1. amorphous In₂O₃, O atom (bonded to 4 In; 3.53 Å from the defect) at an O vacancy (charge +2; the missing O was bonded to 4 In; nearest metals In at 1.9 Å, In at 2.3 Å, In at 2.6 Å, In at 2.8 Å and In at 3.0 Å): HSE06 on r2SCAN geometries (remark: such values missed their lab check; a learned potential made the glass) ¹⁷O quadrupole coupling C_Q (eQV_zz/h) -2.12 MHz
2. amorphous InGaZnO₄, O atom (bonded to 2 Ga and 1 Zn; 3.74 Å from the defect) at interstitial H (charge +1; as a hydroxyl; nearest metals Zn at 2.3 Å, Ga at 2.4 Å, Zn at 2.8 Å, In at 3.0 Å and Ga at 3.1 Å): r²SCAN (remark: such values missed their lab check; a learned potential made the glass; the structure isn't a minimum in HSE06; includes a lasting rearrangement of the glass) ¹⁷O quadrupole coupling C_Q (eQV_zz/h) 4.58 MHz, η (EFG) 0.40
3. amorphous InGaO_x (In/Ga = 1/5), O atom (bonded to 2 In and 1 Ga; to 2 In and 2 Ga without the defect; 2.71 Å from the defect) at an O vacancy (charge +2; the missing O was bonded to 1 In and 2 Ga; nearest metals Ga at 2.0 Å, In at 2.4 Å, Ga at 2.5 Å, Ga at 3.4 Å and Ga at 3.7 Å): LAK on r2SCAN geometries (remark: such values missed their lab check; a learned potential made the glass; the structure isn't a minimum in HSE06; includes a lasting rearrangement of the glass) ¹⁷O quadrupole coupling C_Q (eQV_zz/h) 2.80 MHz
4. amorphous In-Ga-Zn oxide (In:Ga:Zn = 4:2:3), O atom (bonded to 2 In and 1 Ga at 1.88 to 2.11 Å), defect-free, quenched sample 1: HSE06 on r2SCAN geometries (remark: such values missed their lab check; a learned potential made the glass) ¹⁷O quadrupole coupling C_Q (eQV_zz/h) 4.53 MHz
5. amorphous In-Ga oxide (In:Ga = 1:1), O atom (of a hydroxyl; neighbours Ga at 1.98 Å (which has 5 O), Ga at 2.04 Å (5 O), In at 2.44 Å (5 O); H at 1.001 Å; 1.0 Å from the defect) at interstitial H (charge -1; as a hydroxyl; nearest metals Ga at 2.4 Å, Ga at 2.5 Å, Ga at 2.5 Å, Ga at 2.8 Å and In at 2.9 Å): HSE06 on r2SCAN geometries (remark: such values missed their lab check; a learned potential made the glass; it may ionize in a larger cell; metals trap two of the electrons, and in HSE06 such forms are almost never as stable as charge +1; includes a lasting rearrangement of the glass) ¹⁷O quadrupole coupling C_Q (eQV_zz/h) -4.05 MHz, η (EFG) 0.12
6. amorphous Ga2O3, O atom (of a hydroxyl; neighbours Ga at 1.86 Å (which has 4 O), Ga at 1.96 Å (5 O); H at 0.994 Å; 0.99 Å from the defect) at interstitial H (charge +1; as a hydroxyl; nearest metals Ga at 2.4 Å, Ga at 2.5 Å, Ga at 2.6 Å, Ga at 2.7 Å and Ga at 3.2 Å): r²SCAN (remark: such values missed their lab check; a learned potential made the glass) ¹⁷O quadrupole coupling C_Q (eQV_zz/h) 6.27 MHz, η (EFG) 0.64
7. amorphous In-Ga-Zn-O (In:Ga:Zn = 2:1:1), O atom (bonded to 1 In, 1 Ga and 1 Zn at 1.82 to 2.08 Å) (the higher in coupling of 2 such), defect-free, quenched sample 2: r²SCAN (remark: such values missed their lab check; a learned potential made the glass) ¹⁷O quadrupole coupling C_Q (eQV_zz/h) 4.64 MHz, η (EFG) 0.18
8. amorphous InGaO_x (In/Ga = 3/1), O atom (bonded to 3 In and 1 Ga at 2.02 to 2.30 Å), defect-free, quenched sample 3: LAK on r2SCAN geometries (remark: such values missed their lab check; a learned potential made the glass) ¹⁷O quadrupole coupling C_Q (eQV_zz/h) 1.76 MHz